Computed values

NiMgO2 (space group I41/amd, #141), biaxially strained by +2% in the (001) plane; DFT-LDA (remark: not the ground state); average DOS within approximately ±0.2 eV of the Fermi level: 0.509 states/eV per atom; DOS spin polarization near EF: 19.78 %; largest local magnetic moment (spin contribution): 0.726 Bohr magnetons